tetragonal Ag2SiTe4Zn(001) surface [I-42m] by HSE06, as a correction to r2SCAN+rVV10 -> E_vac − E_VBM (HSE06) 4.69 eV, EA (HSE06) 3.59 eV
rhombohedral C2CdF6O6Se2(0001) surface [R-3] by HSE06, as a correction to r2SCAN+rVV10 -> E_vac − E_VBM (HSE06) 8.13 eV, HSE06 electron affinity of the most stable surface 2.65 eV
triclinic F7O5V4(111) surface [P1] by HSE06, as a correction to r2SCAN+rVV10 (remark: a learned potential puts a cut that couldn't be used 0.05 J/m² lower) -> E_vac − E_VBM (HSE06) 8.09 eV, HSE06 electron affinity of the most stable surface 6.04 eV
orthorhombic Cu3Se2TaTe2(110) surface [Cmm2], atoms: as cut by HSE06, as a correction to r2SCAN+rVV10 -> E_vac − E_VBM (HSE06) 4.48 eV, EA (HSE06) 2.71 eV
monoclinic O8SnTi3(001) surface [P2], against: GaAs by HSE06, as a correction to r2SCAN -> E_vac − E_VBM (HSE06) 8.23 eV, EA (HSE06) 4.22 eV
K2PdF5 [P4/mmm], (100) surface by HSE06, as a correction to r2SCAN+rVV10 (remark: about 2.5 eV more on a face of like energy) -> E_vac − E_VBM (HSE06) 5.10 eV, HSE06 electron affinity of the most stable surface 2.27 eV
rhombohedral CoGaLa2O6(01-12) surface [R-3], against: InP by HSE06, as a correction to r2SCAN+rVV10 (remark: a learned potential puts a cut that couldn't be used 0.40 J/m² lower) -> E_vac − E_VBM (HSE06) 5.07 eV, EA (HSE06) 1.37 eV
monoclinic AgMo2O8Tm(010) surface [P2/c] by HSE06, as a correction to r2SCAN (remark: 4f levels left out) -> E_vac − E_VBM (HSE06) 8.22 eV, EA (HSE06) 5.44 eV
orthorhombic BaS3Te(111) surface [Pnma] by HSE06, as a correction to r2SCAN+rVV10 -> E_vac − E_VBM (HSE06) 6.22 eV, EA (HSE06) 3.54 eV
orthorhombic AlCuHg2Te4(010) surface [Pmn21] by HSE06, as a correction to r2SCAN+rVV10 -> E_vac − E_VBM (HSE06) 5.22 eV, EA (HSE06) 4.20 eV
orthorhombic NiSO4 (nickel sulfate) [Cmcm], (011) face by HSE06, as a correction to r2SCAN+U+rVV10 -> E_vac − E_VBM (HSE06) 9.10 eV, HSE06 electron affinity of the most stable surface 4.03 eV
Mg2ZnSeS2 [Cmc21], (110) surface, against: ZnSe by HSE06, as a correction to r2SCAN+rVV10 -> E_vac − E_VBM (HSE06) 7.00 eV, EA (HSE06) 3.12 eV